DFT results

HfTe2 (P63mc) | RPA@r2SCAN | formation energy -0.92 eV/atom
MnCoZn2 (P4/mmm) | HSE06 (remark: doubtful) | formation energy -0.13 eV/atom
ordered In0.8Al0.2P0.4Sb0.6 (C2) | optB88-vdW (remark: doubtful: it includes the strain energy of another functional's geometry) | formation energy 0.10 eV/atom
CeFe2In3 (P6/mmm) | PET-OMat-S (machine-learned potential) | formation energy 0.08 eV/atom
Y3AsOS2 (C2/m) | MACE-MPA-0 (machine-learned potential) | formation energy -2.19 eV/atom
MnPt (Amm2) | PET-OMat-S (machine-learned potential) (remark: not the ground state) | formation energy -0.24 eV/atom
Co5Ni4 (I4/mmm) | PBEsol | formation energy -0.01 eV/atom
AlB2-type HfB2 (P6/mmm) | RPA@r2SCAN | formation energy -1.03 eV/atom; vs experiment: formation enthalpy -80 kcal/mol (298 K)
Sr2HFBr2 (P-4m2) | HSE06 | formation energy -2.40 eV/atom
ScGa2Al2 (I4/mmm) | r²SCAN | formation energy -0.28 eV/atom
Bi2RuCoO6 (C2/m) | TPSS (remark: doubtful: it includes the strain energy of another functional's geometry) | formation energy -0.94 eV/atom
La5CSe4 (I4) | BLYP | formation energy -1.71 eV/atom